Calculated properties

DFT (r2SCAN) gives a (110)-oriented MnCu3 surface (space group P4/mmm) a work function Φ of 4.21 eV.